Formula; Symmetry; System; Method; Remark; Result
ZrCo6Ge4Si2; P-6m2, hexagonal; -; DFT (r2SCAN); doubtful: it includes the strain energy of another functional's geometry; energy of formation -0.30 eV per atom
Ta2TiSi3C6; P3m1, trigonal; -; PET-OMat-S (machine-learned potential); -; volume 12.2 Å³ per atom
MgCd2Te3; C222; C222 order with 13% unlike pairs; WC; doubtful: it includes the strain energy of another functional's geometry; energy of formation -0.45 eV per atom
MgGdPd4In2; R-3m; -; mBEEF; -; calculated band gap 0.00 eV
AgCu2AsSe4; I-42m; on the lattice of AgCu2SbSe4; SG4; -; density of states within about 0.2 eV of the Fermi level 0.260 states/eV per atom
CoPt7; I4/mmm, tetragonal; (001)-plane biaxial strain: +1.6%, cell clamped out of plane; SOGGA; -; net moment 0.46 μB per atom
rock salt CaO; -; -; hybrid DFT (HSE06); -; median energy of the optical transitions 10.92 eV
Au7Pt; I4/mmm, tetragonal; -; PET-OMat-S (machine-learned potential); -; "shear modulus (Hill average) 12.00 GPa; Young's modulus (Hill average) 35.05 GPa; elastic constant C11 163.1 GPa; elastic constant C12 133.6 GPa; elastic constant C13 148.7 GPa; elastic constant C33 154.6 GPa"